MACE-MPA-0+D3(BJ) (machine-learned potential) predicts that tetragonal AlBiO3 (P4mm, no. 99) has an energy relative to the R3c phase of 0.500 meV/atom. WC predicts that orthorhombic lithium metatantalate (Cmcm, no. 63) has an energy relative to the R3c phase of 191.3 meV/atom.